DFT results

At the B2GP-PLYP-D3(BJ)//ωB97X-D3(BJ) level, O⁻ production by DEA to gas-phase ReO2(OH) with ReO(OH) as the neutral fragment (remark: not checked against measurements) shows a 0 K thermochemical threshold energy of 5.80 eV.